Relaxed structures from a DFT study of interstitial H near the interface of Si3N4 on the polar faces of GaN

They can include metastable forms and reference structures, such as a clean host or a free molecule. Learned potentials proposed many of the starting structures, and made any amorphous part.

A periodic cell (Ga75H22N146Si50, charge +1), relaxed in r2SCAN:
293
Lattice="11.4786 0 0 -0.4415 11.4701 0 -0.2932 -0.2245 23.9293" pbc="T T T"
H 7.225 10.306 0.025
N 10.157 1.231 0.447
N 0.031 6.628 0.549
N 9.182 4.403 0.691
N 1.683 0.433 0.841
N 6.989 1.967 0.795
N 3.837 2.714 0.845
N 0.759 3.565 0.842
N 6.129 4.982 0.768
N 2.164 8.858 0.83
N 10.536 9.635 0.78
N 4.301 11.093 0.789
N 3.055 5.777 0.862
N 8.3 7.355 0.927
N 5.261 8.079 0.891
N 7.412 10.405 1.011
Ga 8.733 2.5 1.252
Ga 10.13 7.84 1.345
Ga 9.227 10.971 1.312
Ga 6.527 0.277 1.449
Ga 0.4 1.679 1.36
Ga 5.69 3.173 1.409
Ga 10.948 4.874 1.421
Ga 4.749 6.263 1.412
Ga 1.783 7.03 1.363
Ga 0.838 10.183 1.381
Ga 3.368 0.902 1.456
Ga 2.581 4.088 1.464
Ga 7.843 5.561 1.46
Ga 3.914 9.337 1.491
Ga 6.994 8.614 1.555
N 0.35 1.745 3.336
N 8.789 2.509 3.268
N 10.962 4.835 3.339
N 1.689 7.092 3.349
N 10.1 7.849 3.308
N 9.214 10.94 3.292
N 6.528 0.202 3.401
N 3.468 0.952 3.406
N 5.65 3.264 3.369
N 2.566 4.006 3.406
N 7.87 5.551 3.38
N 4.81 6.319 3.383
N 3.905 9.366 3.41
N 0.809 10.125 3.358
N 6.996 8.614 3.459
Ga 1.675 0.454 3.978
Ga 10.083 1.24 3.98
Ga 7.007 2.001 3.956
Ga 3.896 2.74 4.021
Ga 0.798 3.515 3.99
Ga 9.205 4.271 3.978
Ga 6.097 5.033 4.016
Ga 3.02 5.809 3.977
Ga -0.057 6.605 4.008
Ga 8.345 7.337 4.009
Ga 2.117 8.864 4.012
Ga 10.523 9.649 3.964
Ga 7.449 10.429 3.997
Ga 4.339 11.16 4.047
Ga 5.224 8.084 4.052
N 10.081 1.231 5.945
N 6.999 1.994 5.929
N 0.803 3.521 5.947
N 9.208 4.281 5.932
N 3.017 5.809 5.945
N 10.517 9.651 5.929
N 1.679 0.464 5.956
N 3.896 2.752 5.974
N 6.108 5.037 5.961
N -0.072 6.587 5.957
N 8.334 7.346 5.952
N 5.221 8.097 5.989
N 2.125 8.878 5.965
N 7.443 10.418 5.951
N 4.337 11.164 5.992
Ga 6.553 0.215 6.587
Ga 3.444 0.973 6.599
Ga 0.365 1.744 6.597
Ga 8.754 2.5 6.578
Ga 5.666 3.249 6.586
Ga 2.57 4.03 6.592
Ga 10.972 4.795 6.583
Ga 7.876 5.556 6.558
Ga 4.777 6.302 6.594
Ga 1.706 7.086 6.579
Ga 10.093 7.876 6.582
Ga 6.998 8.629 6.566
Ga 3.892 9.375 6.595
Ga 0.799 10.153 6.593
Ga 9.202 10.92 6.588
N 8.748 2.507 8.536
N 5.659 3.243 8.543
N 10.984 4.801 8.541
N 7.871 5.569 8.499
N 4.78 6.292 8.548
N 1.71 7.09 8.528
N 10.096 7.899 8.535
N 6.991 8.633 8.516
N 3.892 9.363 8.542
N 6.539 0.204 8.554
N 3.445 0.978 8.558
N 0.368 1.749 8.57
N 2.57 4.028 8.558
N 0.803 10.151 8.577
N 9.193 10.923 8.553
Ga 9.198 4.309 9.124
Ga -0.06 6.607 9.131
Ga 8.323 7.355 9.112
Ga 5.233 8.083 9.127
Ga 1.691 0.472 9.2
Ga 10.074 1.239 9.178
Ga 6.986 1.986 9.181
Ga 3.891 2.76 9.206
Ga 0.824 3.527 9.23
Ga 6.122 5.021 9.154
Ga 3.007 5.806 9.199
Ga 2.135 8.859 9.172
Ga 10.51 9.676 9.215
Ga 7.427 10.405 9.177
Ga 4.314 11.151 9.156
N 8.337 7.379 11.032
N 10.054 1.254 11.124
N 9.198 4.352 11.053
N 6.136 4.987 11.112
N -0.059 6.65 11.059
N 5.244 8.046 11.071
N 4.269 11.102 11.1
N 1.69 0.465 11.178
N 6.988 1.968 11.157
N 3.886 2.762 11.172
N 0.823 3.541 11.235
N 2.995 5.821 11.156
N 2.142 8.851 11.16
N 7.408 10.402 11.154
N 10.502 9.739 11.263
Ga 6.462 0.17 11.718
Ga 8.768 2.577 11.693
Ga 10.96 4.88 11.652
Ga 7.867 5.626 11.718
Ga 4.795 6.253 11.707
Ga 10.078 7.891 11.724
Ga 6.997 8.59 11.699
Ga 3.942 9.288 11.713
Ga 0.853 10.146 11.704
Ga 3.46 0.969 11.818
Ga 0.335 1.733 11.833
Ga 5.66 3.219 11.769
Ga 1.667 7.074 11.818
Ga 9.1 11.019 11.845
Ga 2.597 4.063 11.927
H 3.546 0.993 13.403
H 0.254 1.496 13.37
N 8.969 2.95 13.548
N 6.092 0.021 13.562
N 10.818 5.217 13.593
N 8.103 5.782 13.635
N 5.027 6.09 13.606
N 10.011 7.84 13.628
N 7.001 8.283 13.593
N 4.102 8.664 13.748
N 2.95 4.288 13.805
N 1.396 7.219 13.754
N 9.031 -0.014 13.921
N 5.576 3.119 13.881
H 2.489 10.596 13.899
H 0.009 4.548 14.008
H 6.551 3.382 14.079
Si 9.17 4.575 14.085
H 4.355 9.591 14.129
N 1.756 9.89 14.055
Si 8.418 7.426 14.154
Si 5.533 7.585 14.203
Si -0.214 6.855 14.282
Si 4.558 4.644 14.367
H 0.46 2.65 14.452
Si 2.486 8.281 14.532
H 9.325 10.947 14.455
Si 5.656 1.349 14.626
Si 6.967 11.164 14.617
Si 8.863 1.709 14.706
N 0.562 3.387 15.153
N 7.293 1.367 15.295
Si 2.18 3.904 15.275
Si 0.907 10.588 15.358
N 1.541 0.785 15.537
N 9.218 4.316 15.749
N 10.693 10.609 15.701
N 4.671 0.457 15.912
N 10.117 1.82 15.907
N 3.377 2.738 15.851
N 5.718 7.637 15.915
N 8.486 7.862 15.86
N 6.596 10.167 15.928
N -0.38 6.792 16.027
N 4.712 4.834 16.096
Si 10.627 3.449 16.179
N 2.841 8.007 16.204
Si -0.098 0.789 16.308
Si 3.042 1.184 16.303
H 9.049 5.096 16.371
N 1.955 5.253 16.402
Si 7.056 8.585 16.453
Si 9.808 7.574 16.915
Si 4.416 7.909 16.933
N 1.291 9.978 16.948
Si 5.288 10.857 16.937
Si 4.546 3.344 16.994
H 6.449 2.078 17.096
Si 3.449 5.392 17.215
Si 0.504 5.744 17.168
Si -0.367 10.177 17.347
N 4.263 9.565 17.541
N 11.083 4.197 17.619
N 5.699 2.358 17.731
Si 2.536 9.136 17.651
H 6.82 6.032 17.843
N 2.603 1.347 17.941
N -0.142 0.303 18.018
N 10.29 8.9 17.967
N 9.404 6.418 18.098
N 4.083 6.684 18.123
N 6.859 0.114 18.183
N 3.495 3.996 18.204
N 7.091 8.761 18.163
H 2.082 0.595 18.368
N 0.613 6.741 18.601
H 8.733 2.129 18.69
Si 7.931 5.975 18.805
Si 7.375 10.353 18.897
Si 2.679 2.726 18.952
N 9.651 2.193 19.122
Si 10.067 3.874 19.061
Si 5.91 1.265 19.169
N 8.361 4.41 19.345
Si 10.363 0.676 19.443
Si 10.573 6.499 19.386
N 2.126 8.829 19.367
N 8.982 10.662 19.519
Si 6.509 8.114 19.736
Si 10.106 9.281 19.675
Si 4.289 6.26 19.85
N 4.978 -0.082 19.959
N 1.306 3.014 19.975
Si 1.612 7.249 19.967
N 3.831 2.284 20.12
N 10.937 4.963 20.082
N 5.436 4.885 20.176
N 2.574 5.843 20.285
N 7.504 6.847 20.255
N 9.904 7.753 20.335
N 4.902 7.911 20.29
N 6.644 9.744 20.33
N 6.411 2.458 20.382
Si 7.123 4.024 20.45
N 2.147 0.307 20.515
Si 1.13 4.638 20.627
N -0.023 9.877 20.61
Si 1.725 10.051 20.608
Si 3.78 0.727 20.807
Si 4.905 3.353 20.77
Si 4.785 9.723 20.822
N 10.993 0.924 21.146
Si 1.134 1.585 21.067
H -0.38 10.696 21.122
Si 8.697 7.356 21.486
H 0.171 8.221 21.535
N 0.711 7.356 21.575
N 3.142 9.867 21.695
Si 7.265 10.087 21.93
N 8.366 0.279 22.15
N 7.365 4.295 22.183
N 0.776 4.82 22.332
N 8.21 8.737 22.327
N 4.517 3.631 22.421
N 9.55 6.014 22.371
N 5.534 10.141 22.417
H 7.563 0.82 22.497
N 4.081 0.934 22.48
Si 9.803 1.253 22.513
N 1.677 2.292 22.546
N 10.121 3.026 22.524
H 5.495 6.116 22.565
Si -0.161 6.227 22.662
Si 8.97 4.387 22.846
Si 5.787 4.72 22.949
Si 4.055 10.824 22.973
Si 3.429 2.4 23.055
Si 0.38 3.343 23.051
H 1.931 8.631 23.737
H 10.171 9.394 23.688
H 7.951 7.284 23.845
H 5.004 7.909 23.801

A periodic cell (Ga75H22N146Si50, charge +1), relaxed in r2SCAN:
293
Lattice="11.4786 0 0 -0.4415 11.4701 0 -0.2932 -0.2245 23.9293" pbc="T T T"
H 7.246 10.305 0.028
N 10.16 1.234 0.447
N 0.033 6.632 0.546
N 9.183 4.407 0.689
N 1.687 0.436 0.845
N 6.993 1.969 0.801
N 3.839 2.716 0.844
N 0.762 3.569 0.84
N 6.13 4.983 0.767
N 2.168 8.86 0.835
N 10.54 9.639 0.786
N 4.302 11.095 0.787
N 3.057 5.779 0.867
N 8.304 7.359 0.93
N 5.265 8.082 0.898
N 7.418 10.407 1.017
Ga 8.738 2.502 1.253
Ga 10.135 7.843 1.347
Ga 9.233 10.975 1.319
Ga 0.404 1.681 1.361
Ga 5.692 3.174 1.412
Ga 10.95 4.878 1.421
Ga 4.752 6.266 1.415
Ga 1.785 7.033 1.366
Ga 0.843 10.186 1.388
Ga 6.53 0.277 1.452
Ga 3.373 0.904 1.461
Ga 2.583 4.089 1.467
Ga 7.845 5.564 1.46
Ga 3.917 9.341 1.496
Ga 6.999 8.618 1.562
N 0.359 1.745 3.34
N 8.798 2.508 3.273
N 10.97 4.836 3.341
N 10.108 7.851 3.311
N 9.222 10.941 3.301
N 6.534 0.2 3.407
N 3.476 0.951 3.412
N 5.656 3.264 3.374
N 2.572 4.005 3.411
N 7.876 5.553 3.381
N 4.816 6.321 3.387
N 1.695 7.094 3.354
N 3.912 9.369 3.417
N 0.818 10.127 3.365
N 7.004 8.617 3.468
Ga 1.684 0.454 3.988
Ga 10.095 1.241 3.99
Ga 7.015 2 3.96
Ga 3.902 2.738 4.03
Ga 0.805 3.513 3.996
Ga 9.213 4.271 3.979
Ga 6.104 5.034 4.018
Ga 3.026 5.81 3.981
Ga -0.05 6.606 4.013
Ga 8.354 7.339 4.013
Ga 2.124 8.866 4.022
Ga 10.534 9.65 3.973
Ga 7.458 10.432 4.007
Ga 5.23 8.087 4.058
Ga 4.346 11.161 4.059
N 7.011 1.991 5.938
N 9.219 4.279 5.934
N 3.024 5.808 5.949
N 10.534 9.651 5.937
N 1.693 0.462 5.967
N 10.099 1.228 5.959
N 3.905 2.745 5.985
N 0.813 3.514 5.956
N 6.118 5.037 5.963
N -0.063 6.587 5.963
N 8.347 7.349 5.957
N 5.228 8.1 5.996
N 2.134 8.88 5.975
N 7.457 10.419 5.965
N 4.347 11.164 6.009
Ga 6.563 0.213 6.598
Ga 3.45 0.969 6.624
Ga 0.385 1.736 6.621
Ga 8.77 2.498 6.579
Ga 5.676 3.25 6.587
Ga 2.579 4.028 6.597
Ga 10.984 4.793 6.585
Ga 7.888 5.558 6.557
Ga 4.786 6.303 6.595
Ga 1.715 7.088 6.588
Ga 10.107 7.881 6.595
Ga 7.007 8.627 6.57
Ga 3.897 9.375 6.613
Ga 0.813 10.156 6.617
Ga 9.222 10.915 6.603
N 8.769 2.503 8.538
N 5.671 3.245 8.546
N 11 4.794 8.541
N 7.885 5.571 8.498
N 4.791 6.293 8.547
N 1.721 7.091 8.535
N 10.114 7.909 8.549
N 7 8.629 8.52
N 6.554 0.2 8.578
N 3.455 0.969 8.593
N 0.398 1.731 8.602
N 2.582 4.022 8.561
N 3.896 9.363 8.563
N 0.824 10.156 8.596
N 9.224 10.913 8.57
Ga 9.213 4.311 9.118
Ga 6.135 5.027 9.147
Ga -0.051 6.604 9.132
Ga 8.341 7.358 9.114
Ga 5.239 8.083 9.132
Ga 10.095 1.233 9.187
Ga 7.004 1.996 9.168
Ga 3.903 2.759 9.211
Ga 0.838 3.519 9.239
Ga 3.016 5.804 9.193
Ga 2.132 8.86 9.214
Ga 7.458 10.394 9.167
Ga 4.323 11.142 9.178
Ga 1.712 0.447 9.286
Ga 10.554 9.68 9.274
N 9.204 4.353 11.044
N 8.349 7.385 11.033
N 10.074 1.247 11.133
N 6.15 4.995 11.103
N 3.008 5.806 11.144
N -0.059 6.639 11.055
N 5.249 8.047 11.077
N 7.008 1.985 11.157
N 3.906 2.767 11.179
N 0.832 3.531 11.243
N 2.14 8.832 11.178
N 7.446 10.394 11.153
N 4.306 11.092 11.151
N 1.738 0.433 11.289
N 10.567 9.745 11.316
Ga 6.529 0.19 11.616
Ga 8.798 2.581 11.685
Ga 10.964 4.873 11.651
Ga 7.879 5.632 11.711
Ga 4.8 6.25 11.698
Ga 10.096 7.9 11.73
Ga 7.002 8.583 11.698
Ga 3.917 9.254 11.726
Ga 3.504 0.986 11.849
Ga 5.676 3.242 11.767
Ga 1.67 7.046 11.812
Ga 9.151 10.998 11.842
Ga 0.358 1.72 11.859
Ga 2.601 4.063 11.925
Ga 0.933 10.104 12.019
H 0.198 1.519 13.394
N 6.117 0.015 13.545
H 3.906 1.16 13.463
N 8.948 2.965 13.536
H 4.954 10.782 13.476
N 10.786 5.202 13.585
N 8.075 5.786 13.631
N 5.015 6.1 13.594
N 9.992 7.827 13.628
N 6.974 8.294 13.594
N 1.387 7.108 13.735
N 2.951 4.271 13.799
N 4.045 8.661 13.759
N 9.02 0 13.944
N 5.589 3.159 13.868
H -0.022 4.537 14.004
N 1.569 9.802 13.966
H 6.559 3.416 14.087
Si 9.146 4.584 14.08
Si 8.397 7.429 14.15
Si 5.499 7.596 14.201
Si -0.232 6.833 14.267
H 4.165 9.523 14.303
H 0.442 2.656 14.45
Si 4.549 4.66 14.358
Si 2.353 8.304 14.492
H 9.334 10.97 14.476
Si 5.536 1.406 14.606
Si 8.846 1.732 14.69
Si 6.996 11.181 14.679
N 7.237 1.381 15.206
N 0.548 3.394 15.152
Si 2.171 3.901 15.267
Si 0.886 10.587 15.255
N 1.515 0.797 15.494
N 9.194 4.323 15.745
N 10.66 10.64 15.674
N 3.382 2.72 15.832
N 4.651 0.434 15.886
N 10.087 1.835 15.901
N 5.686 7.644 15.909
N 8.463 7.862 15.857
N 6.564 10.164 15.928
N -0.394 6.785 16.014
N 4.7 4.83 16.087
Si 10.608 3.459 16.174
N 2.793 8.029 16.173
Si -0.112 0.801 16.279
Si 3.004 1.167 16.28
H 9.026 5.105 16.364
N 1.947 5.247 16.395
Si 7.032 8.572 16.455
Si 9.8 7.58 16.903
Si 4.364 7.915 16.908
N 1.278 10.02 16.895
Si 5.258 10.856 16.942
Si 4.534 3.339 16.984
H 6.439 2.073 17.087
Si 3.437 5.388 17.208
Si 0.494 5.747 17.156
Si -0.375 10.195 17.301
N 4.233 9.569 17.525
N 11.069 4.204 17.613
Si 2.494 9.156 17.611
N 5.686 2.35 17.716
H 6.809 6.041 17.839
N 2.583 1.344 17.923
N 10.293 8.913 17.942
N -0.152 0.316 17.999
N 9.393 6.428 18.089
N 4.058 6.689 18.106
N 6.844 0.116 18.172
N 3.485 3.989 18.191
N 7.077 8.766 18.158
H 2.036 0.605 18.337
N 0.603 6.744 18.587
H 8.711 2.14 18.721
Si 7.923 5.984 18.8
Si 2.67 2.719 18.941
Si 7.367 10.358 18.891
N 9.643 2.202 19.12
Si 10.058 3.881 19.055
Si 5.895 1.27 19.165
N 8.352 4.419 19.338
N 2.102 8.843 19.34
Si 10.36 0.682 19.425
Si 10.565 6.505 19.376
N 8.975 10.67 19.503
Si 10.105 9.29 19.65
Si 6.5 8.119 19.73
Si 4.275 6.268 19.835
Si 1.601 7.26 19.947
N 4.972 -0.082 19.953
N 1.304 3.019 19.971
N 3.834 2.279 20.101
N 10.93 4.97 20.075
N 5.424 4.892 20.165
N 2.563 5.852 20.272
N 7.496 6.854 20.251
N 9.896 7.764 20.319
N 4.891 7.917 20.276
N 6.638 9.748 20.325
N 6.406 2.466 20.371
Si 7.116 4.033 20.444
N 2.139 0.315 20.507
Si 1.125 4.646 20.619
N -0.033 9.886 20.598
Si 1.713 10.059 20.59
Si 3.773 0.726 20.802
Si 4.897 3.358 20.759
Si 4.776 9.726 20.815
N 10.986 0.93 21.139
Si 1.127 1.59 21.062
H -0.393 10.698 21.116
Si 8.694 7.366 21.478
H 0.161 8.226 21.523
N 0.702 7.363 21.562
N 3.133 9.874 21.682
Si 7.258 10.09 21.926
N 8.361 0.281 22.151
N 7.361 4.299 22.179
N 0.773 4.825 22.325
N 8.204 8.741 22.324
N 4.512 3.631 22.413
N 9.547 6.022 22.365
N 5.526 10.14 22.411
H 7.561 0.821 22.504
N 4.076 0.936 22.475
Si 9.8 1.256 22.507
N 1.674 2.295 22.542
N 10.119 3.03 22.523
H 5.488 6.116 22.563
Si -0.163 6.234 22.655
Si 8.968 4.393 22.842
Si 5.782 4.72 22.947
Si 0.379 3.349 23.048
Si 4.049 10.825 22.968
Si 3.426 2.401 23.054
H 1.934 8.636 23.742
H 10.178 9.401 23.694
H 7.954 7.29 23.849
H 5.011 7.914 23.808

A periodic cell (Ga75H22N146Si50, charge -1), relaxed in r2SCAN:
293
Lattice="11.4786 0 0 -0.4415 11.4701 0 -0.2932 -0.2245 23.9293" pbc="T T T"
H 7.259 10.302 0.016
N 10.167 1.234 0.441
N 0.038 6.631 0.542
N 9.187 4.406 0.683
N 1.696 0.434 0.831
N 7 1.967 0.787
N 3.845 2.716 0.838
N 0.769 3.57 0.835
N 6.138 4.981 0.762
N 2.179 8.858 0.82
N 10.548 9.637 0.773
N 4.309 11.094 0.779
N 3.069 5.777 0.852
N 8.311 7.357 0.922
N 5.273 8.08 0.884
N 7.426 10.407 1.005
Ga 8.744 2.5 1.251
Ga 10.142 7.842 1.343
Ga 9.242 10.974 1.312
Ga 6.537 0.276 1.443
Ga 0.413 1.68 1.353
Ga 5.7 3.171 1.407
Ga 10.955 4.876 1.415
Ga 4.761 6.263 1.412
Ga 1.795 7.03 1.354
Ga 0.853 10.184 1.376
Ga 3.382 0.903 1.453
Ga 2.592 4.09 1.462
Ga 7.851 5.562 1.457
Ga 3.928 9.34 1.487
Ga 7.006 8.617 1.551
N 0.371 1.741 3.325
N 8.808 2.503 3.262
N 10.979 4.829 3.331
N 1.71 7.088 3.335
N 10.118 7.845 3.3
N 0.832 10.122 3.347
N 9.235 10.938 3.286
N 6.547 0.197 3.393
N 3.491 0.947 3.398
N 5.669 3.259 3.364
N 2.586 4.003 3.402
N 7.886 5.547 3.373
N 4.83 6.318 3.379
N 3.928 9.365 3.403
N 7.014 8.614 3.452
Ga 1.698 0.451 3.98
Ga 10.107 1.237 3.985
Ga 7.026 1.994 3.964
Ga 3.916 2.733 4.028
Ga 0.818 3.508 3.993
Ga 9.223 4.266 3.978
Ga 6.114 5.028 4.021
Ga 3.04 5.808 3.983
Ga -0.034 6.599 4.002
Ga 8.36 7.334 4.008
Ga 2.14 8.86 4.011
Ga 10.547 9.646 3.966
Ga 7.47 10.427 4.002
Ga 5.245 8.084 4.06
Ga 4.361 11.157 4.058
N 1.712 0.459 5.942
N 10.114 1.224 5.939
N 7.027 1.981 5.93
N 0.831 3.508 5.942
N 9.231 4.27 5.923
N 3.044 5.806 5.941
N -0.039 6.572 5.938
N 8.35 7.338 5.94
N 10.549 9.641 5.917
N 7.473 10.412 5.946
N 3.923 2.74 5.973
N 6.13 5.028 5.958
N 5.249 8.097 5.99
N 2.157 8.87 5.951
N 4.368 11.157 5.998
Ga 6.587 0.201 6.616
Ga 3.468 0.961 6.625
Ga 0.402 1.727 6.617
Ga 8.784 2.487 6.589
Ga 5.694 3.238 6.599
Ga 2.599 4.024 6.596
Ga 10.997 4.783 6.582
Ga 7.902 5.547 6.564
Ga 4.805 6.301 6.605
Ga 1.732 7.086 6.591
Ga 10.119 7.858 6.566
Ga 7.027 8.629 6.586
Ga 3.914 9.37 6.62
Ga 0.838 10.149 6.597
Ga 9.236 10.91 6.598
N 8.784 2.487 8.534
N 5.693 3.23 8.546
N 2.608 4.024 8.546
N 11.009 4.779 8.524
N 7.899 5.551 8.495
N 4.815 6.295 8.547
N 1.739 7.092 8.529
N 10.123 7.856 8.489
N 7.028 8.638 8.527
N 0.859 10.148 8.543
N 9.251 10.906 8.539
N 6.589 0.183 8.574
N 3.476 0.962 8.575
N 0.421 1.726 8.578
N 3.916 9.358 8.555
Ga 9.227 4.287 9.136
Ga -0.033 6.587 9.127
Ga 8.355 7.344 9.113
Ga 10.121 1.217 9.2
Ga 7.023 1.971 9.206
Ga 3.919 2.748 9.218
Ga 0.86 3.516 9.225
Ga 6.149 5.014 9.161
Ga 3.036 5.807 9.201
Ga 5.265 8.092 9.153
Ga 2.15 8.868 9.24
Ga 10.581 9.629 9.192
Ga 7.509 10.402 9.24
Ga 4.356 11.14 9.191
Ga 1.728 0.432 9.278
N -0.031 6.602 11.043
N 8.35 7.357 11.024
N 10.12 1.259 11.124
N 9.216 4.324 11.06
N 6.156 4.986 11.107
N 3.032 5.819 11.143
N 5.277 8.068 11.085
N 10.613 9.608 11.101
N 4.334 11.1 11.125
N 7.021 1.96 11.169
N 3.914 2.76 11.171
N 0.866 3.553 11.197
N 2.151 8.86 11.194
N 7.555 10.415 11.214
N 1.744 0.434 11.254
Ga 10.983 4.853 11.65
Ga 8.81 2.535 11.726
Ga 7.888 5.614 11.715
Ga 4.824 6.268 11.703
Ga 10.111 7.868 11.683
Ga 7.044 8.615 11.711
Ga 6.557 0.142 11.755
Ga 3.518 0.957 11.849
Ga 0.397 1.74 11.842
Ga 5.689 3.217 11.777
Ga 1.688 7.071 11.809
Ga 3.938 9.293 11.756
Ga 2.619 4.066 11.913
Ga 9.408 10.97 11.943
Ga 0.835 10.133 12.033
H 10.704 11.028 13.032
H 0.332 1.765 13.378
H 3.81 1.156 13.454
N 6.072 0.01 13.57
N 8.917 2.953 13.582
N 10.795 5.198 13.584
N 8.086 5.786 13.633
N 5.008 6.109 13.603
N 10.003 7.825 13.599
N 6.984 8.28 13.596
N 1.407 7.126 13.738
N 5.551 3.159 13.846
N 2.935 4.28 13.799
N 4.062 8.684 13.753
H -0.016 4.54 14.014
N 1.571 9.809 13.984
N 8.924 0.068 14.079
H 6.522 3.385 14.095
Si 9.145 4.577 14.085
Si 8.408 7.433 14.138
H 4.266 9.624 14.129
Si 5.497 7.615 14.195
Si 4.543 4.656 14.346
Si -0.217 6.844 14.251
H 0.422 2.692 14.452
Si 2.382 8.342 14.485
H 9.249 11.011 14.53
Si 5.51 1.341 14.562
Si 6.897 11.229 14.685
Si 8.763 1.735 14.773
N 0.534 3.411 15.181
Si 0.852 10.598 15.245
N 7.147 1.436 15.33
Si 2.16 3.907 15.268
N 1.472 0.809 15.511
N 10.639 10.635 15.718
N 3.347 2.725 15.847
N 9.198 4.353 15.757
N 4.596 0.434 15.917
N 5.689 7.643 15.913
N 8.47 7.883 15.852
N 6.534 10.176 15.949
N 10.054 1.857 15.961
N -0.392 6.801 16.012
N 4.695 4.82 16.085
Si 10.597 3.471 16.19
N 2.798 8.039 16.18
Si -0.148 0.803 16.29
Si 2.975 1.165 16.285
H 9.044 5.151 16.358
N 1.947 5.258 16.402
Si 7.028 8.597 16.438
Si 9.803 7.601 16.896
Si 4.368 7.923 16.907
N 1.284 10.042 16.906
Si 5.226 10.859 16.931
H 6.378 2.034 17.041
Si 4.519 3.327 16.977
Si 3.443 5.388 17.201
Si 0.493 5.76 17.15
Si -0.362 10.206 17.323
N 11.062 4.222 17.628
Si 2.497 9.164 17.602
N 4.233 9.563 17.561
N 5.672 2.345 17.722
H 6.802 6.048 17.84
N 2.56 1.355 17.937
N -0.154 0.322 18.027
N 10.308 8.916 17.96
N 9.389 6.448 18.088
N 4.063 6.688 18.106
N 6.843 0.115 18.181
N 3.485 3.997 18.2
N 7.086 8.763 18.157
H 1.991 0.627 18.341
H 8.751 2.141 18.638
N 0.6 6.747 18.593
Si 7.921 5.995 18.793
Si 2.654 2.732 18.938
Si 7.364 10.358 18.881
Si 5.912 1.272 19.147
N 9.63 2.209 19.147
Si 10.056 3.889 19.06
N 8.347 4.43 19.335
N 2.095 8.848 19.345
Si 10.351 0.686 19.432
Si 10.559 6.516 19.371
N 8.968 10.67 19.52
Si 6.496 8.123 19.719
Si 10.104 9.297 19.656
Si 4.27 6.275 19.825
Si 1.599 7.267 19.945
N 4.968 -0.062 19.956
N 1.279 3.028 19.969
N 3.787 2.308 20.136
N 10.916 4.984 20.087
N 5.422 4.902 20.171
N 2.559 5.858 20.278
N 7.493 6.859 20.252
N 9.896 7.769 20.328
N 4.889 7.92 20.278
N 6.631 9.752 20.32
N 6.388 2.475 20.366
Si 7.108 4.037 20.434
N 2.135 0.316 20.518
Si 1.114 4.655 20.614
N -0.036 9.886 20.618
Si 1.711 10.061 20.591
Si 3.767 0.744 20.797
Si 4.886 3.368 20.754
Si 4.775 9.737 20.803
N 10.984 0.934 21.147
Si 1.124 1.598 21.058
H -0.393 10.703 21.13
Si 8.688 7.371 21.473
H 0.162 8.233 21.529
N 0.702 7.368 21.57
N 3.133 9.873 21.683
Si 7.255 10.095 21.916
N 8.359 0.285 22.154
N 7.364 4.298 22.173
N 0.771 4.831 22.324
N 8.198 8.746 22.324
N 4.517 3.637 22.416
N 9.542 6.028 22.37
N 5.527 10.147 22.406
H 7.562 0.82 22.52
N 4.076 0.939 22.474
Si 9.802 1.259 22.503
N 1.675 2.302 22.54
N 10.121 3.035 22.522
H 5.499 6.119 22.565
Si -0.166 6.239 22.65
Si 8.969 4.396 22.837
Si 5.789 4.721 22.942
Si 3.429 2.406 23.046
Si 0.382 3.353 23.044
Si 4.049 10.827 22.959
H 1.947 8.633 23.727
H 10.182 9.397 23.681
H 7.963 7.284 23.841
H 5.018 7.909 23.794
